DFT results

When Cl⁺ fragment ion production via e⁻ + CuCl(NH2) → Cu(NH2) + Cl⁺ + 2e⁻ in the gas phase is calculated with B2GP-PLYP-D3(BJ)//ωB97X-D3(BJ) (remark: not checked against measurements; the double hybrid and the other functionals disagree), the thermodynamic threshold (T = 0 K) is 15.49 eV.
When the reaction WCl4(g) + e⁻ → WCl3⁺(g) + Cl(g) + 2e⁻ is calculated with CCSD(T)//ωB97X-D3(BJ) (remark: not checked against measurements; a ground state's spin is unsure), the thermodynamic threshold (T = 0 K) is 11.99 eV.